DFT results

Task: estimate the HSE12s result for Sc2AlO [P6_3/mmc].
Answer: calculated electronic band gap 0.00 eV

Q: What does HSE06 give for Ca2Pt2Cd [C2/m]?
A: The calculated electronic band gap is 0.00 eV.